Computed values

ZrGaZn2 in I4/mmm, on the lattice of ZrGaAl2 by DFT-LDA => calculated band gap Eg 0.00 eV
CaMgVI6 in P312, -1% biaxial strain in the (0001) plane by TM => net spin moment 0.33 μB per atom
gold iridium sulfide AuIrS2 in R-3m, No. 166 by HSE06 hybrid DFT => formation energy per atom -0.49 eV atom⁻¹
magnesium zinc cadmium oxide Mg4ZnCdO6 in C2/m, No. 12 by DFT-LDA => incompressibility 169 GPa
Cs2SiCl4Br2 in I4/mmm by DFT-LDA => Debye characteristic temperature from elastic data 170.6 K
Ru3TiAl2 in P-3m1 by DFT-LDA => incompressibility 238 GPa
lead bismuth sulfide Pb3Bi2S6 in R-3m, No. 166 by SCAN+rVV10 => formation energy per atom -0.50 eV atom⁻¹
Al4PAsSb2 in R3m, No. 160 by r2SCAN meta-GGA => a-axis lattice constant 4.154 Å, c 40.84 Å, volumetric mass density 3.734 g/cm^3, average nearest-neighbor distance 2.497 Å
Mg2PdNi in P4/mmm by TPSS => formation energy per atom -0.37 eV atom⁻¹
Zn2HgSe3 in I212121 by OFR2 => mean atomic volume 21.9 Å³/atom
2H-TaSe2, [1-100] axis strained uniaxially by -1.6% by rev-vdW-DF2 (remark: without LO-TO splitting) => ω_max(Γ) 261 cm^-1
yttrium lutetium aluminum oxide Y2LuAlO6 in R-3, No. 148 by DFT (PBEsol) => calculated direct band gap 4.112 eV
LaHfIr2 intermetallic in P4/mmm, No. 123 by PET-OMat-S (machine-learned potential) => mean atomic volume 20.1 Å³/atom
MnAl intermetallic in Pm-3m, No. 221, under biaxial strain of +2% in the (111) plane by PBEsol+DMFT => largest long-lived d-shell local moment in the paramagnetic state 2.698 μB, maximum short-time (τ = 0) d-shell moment 3.055 μB
ScZrCoZn intermetallic in P4mm, No. 99, shear strain of +4.5% between the [001] and [100] directions by DFT (PBEsol) (remark: without LO-TO splitting) => ω_max(Γ) 237 cm^-1
ZnTa2O6 in C2 by AM05 (remark: doubtful: it includes the strain energy of another functional's geometry) => formation energy per atom -2.43 eV atom⁻¹
TiRuRhAl intermetallic in Imm2, No. 44 by BEEF-vdW => calculated band gap Eg 0.00 eV
Cd7HgS8 in P3m1 by DFT (PBEsol) => Debye characteristic temperature from elastic data 208.8 K
AsSBr in P21/m, No. 11 by r2SCAN+D4 => directional harmonic mean hole mass ⟨1/mh*⟩⁻¹ 1.162 m₀
α-Al4SiC4, uniaxial [1-100] strain of +3%, laterally clamped by HSE06 hybrid DFT => minimum optical phonon frequency ω_min at the Γ point (imaginary modes negative) 84.49 cm^-1
NbRh3Al2 intermetallic in P4/mmm, No. 123 by r2SCAN meta-GGA => mean atomic volume 14.0 Å³/atom
TlLaHgBr6 in P312, at 1 GPa by HSE06 hybrid DFT (remark: without LO-TO splitting) => ω_max(Γ) 162 cm^-1
CsCl-type MnZn, keeping the TaMn lattice by AM05 => calculated band gap Eg 0.00 eV
LaSF in P63/mmc by r2SCAN meta-GGA => volumetric mass density 5.355 g/cm^3, average nearest-neighbor distance 2.640 Å, a-axis lattice constant 4.175 Å, c 7.806 Å, avg. NN distance at the S site (12 neighbors) 3.101 Å [experimental value: LaSF (tetragonal PbFCl type, P4/nmm): density 5.54 g/cm³ (X-ray density)]